ordered Hf0.5Zr0.5SnO4 (space group I-4) / MACE-MPA-0 (machine-learned potential) / highest phonon frequency at q = 0 for the cell used in the calculation 693.1 1/cm
ordered Zn0.25Cd0.75Se (space group P-43m) / Stillinger-Weber (force field) / highest phonon frequency at q = 0 for the cell used in the calculation 297.4 1/cm
ordered Na1.5Li0.5O (space group Pn-3m) / DFT-PBEsol / highest phonon frequency at q = 0 for the cell used in the calculation 400.4 1/cm
ordered GeSe0.5S0.5, 2D sheet / DFT-PBE / highest phonon frequency at q = 0 for the cell used in the calculation 308.9 1/cm / mixing enthalpy ΔH_mix with respect to GeSe and GeS in the same 2D structure 4.535 meV atom⁻¹